α-quartz SiO2(0001) with 9.7 geminal silanol groups per nm², after substitution of Cl for OH at 9.7 per nm², recoil ejection of SiCl3 from the surface, recoil: 15.58 eV to whole SiCl3, direction: outward normal, surface attachment: 1 Si-O bond, depth of group's Si below highest atom: 1.94 Å, cell: 1.44 nm², temperature: 0 K, one trajectory by r²SCAN molecular dynamics → E_kin,⊥(SiCl3) at t = 12.5 fs 13.82 eV, E_kin,⊥(SiCl3) at t = 24.04 fs 11.23 eV, E_kin,⊥(SiCl3) at t = 36.37 fs 8.35 eV, E_kin,⊥(SiCl3) at t = 52.99 fs 5.27 eV, E_kin,⊥(SiCl3) at t = 72.79 fs 2.71 eV, E_kin,⊥(SiCl3) at t = 111.79 fs 0.24 eV